First-principles data

| Crystal | Space group | System | Functional | Result |
|---|---|---|---|---|
| Zn4SnS5 | I4/mmm, tetragonal | - | PET-OMAD-S (machine-learned potential) | lowest optical-branch frequency at the BZ center (negative for an imaginary mode) -56.64 cm-1 |
| ScZrV2Bi2 | I4mm, tetragonal | - | r2SCAN | lowest optical-branch frequency at the BZ center (negative for an imaginary mode) 73.70 cm-1 |
| ordered Mg0.5Hg0.5Se | P-4m2, tetragonal | (001) biaxial strain, ε = +3.6% | HSE06 | lowest optical-branch frequency at the BZ center (negative for an imaginary mode) 47.63 cm-1 |
| Pt2Al3 | I4/mmm | on the lattice of Ru2Al3 | PBEsol | lowest optical-branch frequency at the BZ center (negative for an imaginary mode) 79.68 cm-1 |
| CsSrSb2As2 | Pm, monoclinic | - | PBEsol | lowest optical-branch frequency at the BZ center (negative for an imaginary mode) 32.54 cm-1 |
| Al3P2Sb | P3m1, trigonal | [11-20] axis strained uniaxially by -0.8% | PBEsol | lowest optical-branch frequency at the BZ center (negative for an imaginary mode) 57.08 cm-1; directionally averaged lattice thermal conductivity κ_L at room temperature 25.13 W/m·K; lattice thermal conductivity κ_⊥ (normal to c) at room temperature 30.56 W/m·K; c-axis component of the lattice thermal conductivity tensor at room temperature 14.26 W/m·K; isotopically pure lattice thermal conductivity κ_pure at room temperature, averaged over x, y and z 25.38 W/m·K |
| AlB2-type CrB2 | - | - | HISS | lowest optical-branch frequency at the BZ center (negative for an imaginary mode) 447.9 cm-1 |
| Cd2GeSiAs4 | I-4, tetragonal | 6 GPa | r2SCAN | lowest optical-branch frequency at the BZ center (negative for an imaginary mode) 37.08 cm-1 |
| K2NaYI6 | R3, rhombohedral | - | r2SCAN | lowest optical-branch frequency at the BZ center (negative for an imaginary mode) 29.22 cm-1; relative permittivity ε_r (electronic contribution, averaged over directions) 3.204; long-wavelength refractive index n_∞ averaged over polarisation directions 1.790; optical birefringence (extraordinary minus ordinary) 0.004 |
| Sc2Te2Se | Cc | +4.5% shear strain between [010] and [001] | PET-OMat-S (machine-learned potential) | lowest optical-branch frequency at the BZ center (negative for an imaginary mode) 51.10 cm-1 |
| K6H4IBr | C2/m | - | PBEsol | lowest optical-branch frequency at the BZ center (negative for an imaginary mode) 42.27 cm-1; relative permittivity ε_r (electronic contribution, averaged over directions) 2.888; long-wavelength refractive index n_∞ averaged over polarisation directions 1.699 |
| MgPd2Ga | P4/mmm | - | SOGGA | lowest optical-branch frequency at the BZ center (negative for an imaginary mode) 122.8 cm-1 |
| Cs2NaZnF6 | Fm-3m, cubic | - | PET-MAD-S 1.6 (machine-learned potential) | lowest optical-branch frequency at the BZ center (negative for an imaginary mode) 78.91 cm-1 |
| Mn2GeS4 | I-42m, tetragonal | using the Mn2GeSe4 cell parameters | PBEsol | lowest optical-branch frequency at the BZ center (negative for an imaginary mode) 83.93 cm-1 |
| YPd2Ag4 | I4/mmm, tetragonal | - | PET-OMAD-S (machine-learned potential) | lowest optical-branch frequency at the BZ center (negative for an imaginary mode) 61.41 cm-1 |
| RaAuOF | P4/nmm, tetragonal | - | r2SCAN | lowest optical-branch frequency at the BZ center (negative for an imaginary mode) -218.7 cm-1 |
| CsPdBr3 | C2/m, monoclinic | (100) biaxial strain, ε = +3% | r²SCAN+D3(BJ)-ATM | lowest optical-branch frequency at the BZ center (negative for an imaginary mode) 22.72 cm-1; relative permittivity ε_r (electronic contribution, averaged over directions) 3.561; long-wavelength refractive index n_∞ averaged over polarisation directions 1.887 |
| Sn3Ge2SiN8 | R3m, rhombohedral | 6 GPa | PBEsol | lowest optical-branch frequency at the BZ center (negative for an imaginary mode) 90.50 cm-1; directionally averaged lattice thermal conductivity κ_L at room temperature 26.30 W/m·K; lattice thermal conductivity κ_⊥ (normal to c) at room temperature 25.02 W/m·K; c-axis component of the lattice thermal conductivity tensor at room temperature 28.85 W/m·K; isotopically pure lattice thermal conductivity κ_pure at room temperature, averaged over x, y and z 27.50 W/m·K |
| SrBiBS4 | C2/m | +2.4% biaxial strain in the (100) plane, other dimensions held | r2SCAN | lowest optical-branch frequency at the BZ center (negative for an imaginary mode) -27.88 cm-1; relative permittivity ε_r (electronic contribution, averaged over directions) 5.747; long-wavelength refractive index n_∞ averaged over polarisation directions 2.397 |
| Ag2ScBO4 | I-4, tetragonal | - | PBEsol | lowest optical-branch frequency at the BZ center (negative for an imaginary mode) 58.34 cm-1; relative permittivity ε_r (electronic contribution, averaged over directions) 5.234; long-wavelength refractive index n_∞ averaged over polarisation directions 2.288 |
| InAl3P2Sb2 | Cm | - | HSE06 | lowest optical-branch frequency at the BZ center (negative for an imaginary mode) 56.24 cm-1 |
| ZnTeO4 | P2/c | on the lattice of ZnWO4 | HISS | lowest optical-branch frequency at the BZ center (negative for an imaginary mode) 124.9 cm-1 |
| InSnTe3 | P-31m, trigonal | - | optPBE-vdW | lowest optical-branch frequency at the BZ center (negative for an imaginary mode) 26.59 cm-1 |
| RbLiTeO4 | I-4, tetragonal | - | r2SCAN | lowest optical-branch frequency at the BZ center (negative for an imaginary mode) 86.54 cm-1; relative permittivity ε_r (electronic contribution, averaged over directions) 2.498; long-wavelength refractive index n_∞ averaged over polarisation directions 1.581; optical birefringence (extraordinary minus ordinary) 0.018 |